| compound | symmetry | theory | result |
|---|---|---|---|
| tetragonal Sr-In-Bi compound Sr₅In₂Bi | I4/mcm | r²SCAN | ρλ along the worst axis 75.1 ×10⁻¹⁶ Ω m²; degree of spin polarization of the current -8 % |
| monoclinic La₃BiPO | P2₁/m | r2SCAN+rVV10 | ρλ along the worst axis 58.9 ×10⁻¹⁶ Ω m² |